DFT results

Compound  Symmetry  Case  Method  Result
MgNiSn2(100) surface  Cmmm  d_slab = 9.2 Å  HSE12s  WF 4.21 eV
BeCd3Te2Se2  Cmm2  -  r²SCAN-L  energy relative to the composition-weighted average of BeCd3Se4 and BeCd3Te4 in their P-43m forms 16.31 meV per atom
Y4CoAg(110) surface  C2/c  d_slab = 13.5 Å  PBEsol  WF 3.20 eV
FeCo2PdB4  P-1  -  PET-OMat-S (machine-learned potential)  bulk modulus K 264 GPa
Cd2Hg2SSe3  Pm  Te substituting for S, 1 in 4  r2SCAN  substitution energy E_sub 0.42 eV
LaCoPbGeSi  Imm2  -  MACE-MPA-0 (machine-learned potential)  average volume per atom 21.0 Å^3/atom
La3Au8Al3  P-1  V(La)^{0} center (8-fold site), 28-atom simulation cell, with respect to the elemental phases  r2SCAN  formation energy E_f 3.42 eV
SrSn4(110) surface  Cmcm  d_slab = 13.7 Å  PBEsol  γ_surf 0.56 J/m²